1. SnGe2Si3N8 (space group Imm2, No. 44), neutral nitrogen monovacancy (next to 1 Ge and 3 Si), 28-atom cell: r2SCAN+rVV10 calculated widest band gap in the vicinity of the Fermi level 0.791 eV, calculated ε(lowest unoccupied) − ε(highest occupied) 0.000 eV
2. ScAlO3 perovskite (space group Pnma): DD-r2SCANH calculated widest band gap in the vicinity of the Fermi level 7.708 eV, calculated ε(lowest unoccupied) − ε(highest occupied) 7.708 eV
3. Zr3Hf2N4(10-10) slab (space group P-3m1, No. 164), 8.3 Å film: r2SCAN+SOC WF 3.59 eV
4. Pt3TiCa2Si4 (space group P-4m2, No. 115): LDA electronic DOS in a window of about ±0.4 eV centered on the Fermi energy 0.484 states/eV per atom
5. Al4NP3 (space group R3m, No. 160): PBEsol cell length a 3.679 Å, lattice constant c 36.40 Å, calculated density 2.509 g/cm^3, mean nearest-neighbor separation 2.186 Å, smallest interatomic separation 1.892 Å
6. LiLa2SbO6 (space group P21/c), (010) surface, 5.7 Å film: PBEsol IP 5.46 eV
7. ZrHf3S2Se6 (space group Pm, No. 6), isolated sheet, 1 layer: mTASK orientationally averaged effective hole mass (harmonic average) 0.236 m_e
8. AlB2 (aluminium diboride) (space group P6/mmm, No. 191): r2SCAN+D3(BJ)-ATM electronic DOS in a window of about ±0.2 eV centered on the Fermi energy 0.115 states/eV per atom
9. PtTe2 (platinum ditelluride), isolated sheet: WC electron affinity 3.95 eV
10. SnCu2Sr (space group P6_3/mmc, No. 194): PBEsol compression modulus 55 GPa
11. skutterudite Ru4BaSb12, ruthenium-site manganese, 1 in 8: PBEsol electronic DOS in a window of about ±0.4 eV centered on the Fermi energy 0.499 states/eV per atom, spin polarisation near the Fermi level -9.46 %, cell spin magnetic moment 2.984 μ_B, maximum site-projected spin moment 2.853 μ_B
12. TaTi3(100) slab (space group Imm2, No. 44), 5.6 Å film: PET-OMAD-S (machine-learned potential) surface energy γ 2.10 J/m2
13. AgNiF2(11-20) slab (space group R-3m, No. 166), 7.3 Å film: HSE06 (remark: doubtful) electronic DOS in a window of about ±0.2 eV centered on the Fermi energy 0.281 states/eV per atom, spin polarisation near the Fermi level -87.22 %
14. W5Ta6Ti(001) slab (space group Immm, No. 71), 20.5 Å film: r2SCAN mean nearest-neighbor separation 2.755 Å, distance between the top and bottom atomic planes of the slab 18.26 Å, smallest interatomic separation 2.684 Å
15. Cu2MnMgS4(100) slab (space group I-42m, No. 121), 8.0 Å film: PBEsol maximum site-projected spin moment 3.776 μ_B
16. InSbSe (space group Pm), sheet, 2 layers: HSE06+D3 mean nearest-neighbor separation 2.694 Å, thickness excluding van der Waals radii 11.62 Å, avg. interlayer spacing 7.384 Å
17. GaInPSb (space group P3m1, No. 156), phosphorus-site tin, 1 in 9: r2SCAN+rVV10 substitution energy 1.48 eV
18. Zn3Al (space group I4/mmm), neutral Zn-on-Al antisite, 32-atom cell: HSE06 electronic DOS in a window of about ±0.4 eV centered on the Fermi energy 0.258 states/eV per atom
19. Ca3Pd2In3Ge (space group P-62m), (10-10) surface, 13.1 Å film: SevenNet-0 (machine-learned potential) surface energy γ 0.62 J/m2
20. AlW5Ta6 (space group C2/m, No. 12), tungsten-site chromium (site 3 of 3), 1 in 10: HSE06 substitution energy 1.21 eV
21. MoSSe (space group Pmmn, No. 59), isolated sheet, 1 layer: LDA IP 5.97 eV
22. InZn3AgS5 (space group P1, No. 1), sulfur-site selenium (site 2 of 10), 1 in 20: LDA (remark: doubtful: it includes the strain energy of another functional's geometry) substitution energy 0.80 eV
23. Rh4ZrY3 (space group P4/mmm, No. 123), neutral zirconium monovacancy, 32-atom cell, from the pure elements: HSE06 (remark: doubtful: it includes the strain energy of another functional's geometry) energy of formation 3.33 eV
24. CuPd2Mg(110) slab (space group Fm-3m, No. 225), 6.4 Å film: r2SCAN WF 4.40 eV